{"formula": "La3 N4 Zr2", "sg": "P-3m1, No. 164", "xc": "PET-OMAD-S (machine-learned potential)", "volume per atom [Å^3/atom]": 17.1}
{"formula": "Mg2 Sr1 Y1", "sg": "Fm-3m, No. 225", "xc": "r2SCAN meta-GGA", "remark": "doubtful: two programs disagree under PBEsol", "e-ph coupling constant": 0.382}
{"formula": "W2Nb4C5Si", "sg": "P3m1", "xc": "OFR2", "remark": "doubtful: it includes the strain energy of another functional's geometry", "ΔHf [eV atom⁻¹]": -0.26}
{"formula": "Hg1 Mo1 O4", "sg": "C2/c, No. 15", "case": "+0.8% [100] uniaxial strain", "xc": "r2SCAN meta-GGA", "avg. transverse strain εT [%]": -0.489}
{"formula": "Ta4CuNi2", "sg": "Cmmm", "xc": "r2SCAN meta-GGA", "avg. distance from Ni to its 4 NNs [Å]": 2.442}
{"formula": "Ge6 La1 Pt2 Sr1", "sg": "Amm2, No. 38", "xc": "DFT (PBEsol)", "computed VBM–CBM gap [eV]": 0.00}
{"formula": "B2 W1", "sg": "Pmmn, No. 59", "xc": "BEEF-vdW", "ΔHf [eV atom⁻¹]": -0.35}
{"formula": "Cu3N", "sg": "Pm-3m", "case": "-1.5% uniaxial strain along [111]", "xc": "r2SCAN+rVV10", "remark": "doubtful: the gap is so narrow that the bands may be crossed or inverted", "computed lowest direct bandgap [eV]": 0.679, "observed": "Cu3N (Pm-3m): smallest direct gap = 2.15 eV (film, deposited in pure N2 at 5.0 Pa, Tauc plot)"}
{"formula": "YScSb", "sg": "P4/nmm", "xc": "mBEEF", "volume per atom [Å^3/atom]": 25.6}
{"formula": "La4 P3 Pt4 Sb1", "sg": "Imm2, No. 44", "case": "in the unit cell of La4Pt4SbAs3", "xc": "HSE06 hybrid DFT", "near-Fermi-level density of states (DOS, window half-width ≈ 0.4 eV) [states/eV per atom]": 0.274}
{"formula": "Al2 Be2 N1 P5 Si2", "sg": "P1, No. 1", "case": "-3.6% [100] uniaxial strain, lateral dimensions fixed", "xc": "HSE06 hybrid DFT", "computed VBM–CBM gap [eV]": 1.37}
{"formula": "ZrAuAl", "sg": "F-43m", "case": "+2% biaxial strain in the (001) plane", "xc": "r2SCAN meta-GGA", "mass density [g/cm^3]": 8.239, "avg. NN distance rNN [Å]": 2.744, "shortest bond length from Au to its first coordination sphere [Å]": 2.744, "maximum distance from Au to its first-shell neighbors [Å]": 2.744, "strain perpendicular to the (001) plane [%]": -1.859}
{"formula": "Li5 O6 Rb1", "sg": "Imm2, No. 44", "xc": "HSE06 hybrid DFT", "volume per atom [Å^3/atom]": 11.5}
{"formula": "NiAl3", "sg": "Pmmm", "xc": "SCAN", "volume per atom [Å^3/atom]": 13.7}
{"formula": "Pt1 W5", "sg": "Cmmm, No. 65", "xc": "EAM (force field)", "remark": "doubtful: it relaxed to a cell whose proportions differ from the given one's by over 8%; without LO-TO splitting", "highest phonon wavenumber at q = 0 (without LO–TO splitting) [cm^-1]": 216}
{"formula": "MgInCu", "sg": "P4/nmm", "xc": "HISS+SOC", "computed VBM–CBM gap [eV]": 0.00}